Simulation summary

Compound  Space group  System  Method  Remark  Result
amorphous In-Zn oxide (In:Zn = 2:1)  -  O atom (bonded to 4 In; 3.09 Å from the defect) at interstitial H (charge +1; as a hydroxyl; nearest metals Zn at 2.4 Å, Zn at 2.5 Å, In at 2.6 Å, In at 2.7 Å and In at 2.9 Å)  LAK on r2SCAN geometries  such values missed their lab check; a learned potential made the glass  electric quadrupole coupling constant C_Q of the O-17 nucleus -2.44 MHz
ferroelectric LiNbO3  -  interstitial Mg atom (Mg_{i})  DD-RSH-CAM  the guest may have taken a host atom's site  r_min(Mg–O), charge state q = +2 2.04 angstrom; r_min(Mg–O), charge state q = +1 2.05 angstrom
dissociation step *RhCl(PF3) → *RhCl + *PF3 on I/Rh(111) with 4.0 I atoms per nm² already on the surface  -  periodic surface cell of 1.01 square nanometres  optB88-vdW//rev-vdW-DF2  the same calculation in rev-vdW-DF2 missed its lab check on clean surfaces' barriers; the barrier may be too high, as the path starts above the reactants' lowest state  barrier height from the adsorbed reactant to the transition state 1.11 eV; reverse activation energy relative to the separately adsorbed products 1.25 eV; coverage-induced shift of the transition-state energy from its clean-surface value, both relative to the gas phase 0.88 eV
O interstitial near the SiO2/Si3N4 interface  -  3.2 Å from interface 1 in a-Si3N4, bonded to 2 Si for q = 0 and to 2 Si for q = -2  TASK  one site in one model; shallow levels aren't counted; probably a metastable form  stable charge state with the Fermi level at the conduction band minimum of a-Si3N4 -2 e
amorphous Ta2O5 with 4.7 OH per nm²  -  reaction [C2H5O]* + HfCl4 → Cl* + [C2H5O]HfCl3 at a full inhibitor layer of ethanol (bound by EtOH + OH* → C2H5O* + H2O; 4.7 per nm²), 1.27 nm² cell  rev-vdW-DF2//r2SCAN+rVV10  not checked against measurements; one patch of a glass that a learned potential made; the slab has a lower form  reaction energy from the separated reactants to the separated products 0.01 eV
TaN  P-6m2  randomly distributed Ta vacancies, concentration 6% on the tantalum sublattice, 2.9 per 100 sites overall  DFT-PBEsol  -  closest Ta···Ta contact 2.81 angstrom; shortest Ta–N distance 2.09 angstrom; closest N···N contact 2.64 angstrom
amorphous oxide of In and Zn in the atomic ratio 1:5  -  O atom (bonded to 1 In and 3 Zn; 3.85 Å from the defect) at an O vacancy holding one H (charge +1; as H on metal; the missing O was bonded to 4 Zn; nearest metals Zn at 1.8 Å, Zn at 1.8 Å, Zn at 2.4 Å, Zn at 2.9 Å and Zn at 3.1 Å)  DFT-r2SCAN  not checked against measurements; a learned potential made the glass; without the cell's charged background, about 0.2 eV higher per unit of positive charge; with the core hole its sign may differ  initial-state O 1s core-level binding energy shift relative to the O average in the defect-free film -0.57 eV; initial-state oxygen 1s core-electron binding energy minus that of the same atom without the defect 0.03 eV
Al3Zr  I4/mmm  random substitution of aluminum by zirconium, D0_23 structure, 12.0 defects per 100 lattice sites, i.e. 16% of the Al sublattice  DFT-PBEsol  -  closest Zr···Zr contact 2.78 angstrom; shortest Zr–Al distance 2.75 angstrom; closest Al···Al contact 2.65 angstrom